Ga₃LiFr₂F₁₂ (R3̄m) | HSE06 | computed bandgap 7.89 eV
Ti₂CaSrGe₂O₁₀ (P2₁) | r²SCAN | Ca quadrupolar coupling magnitude 4.19 MHz | maximum calcium nuclear quadrupole resonance (NQR) frequency 0.897 MHz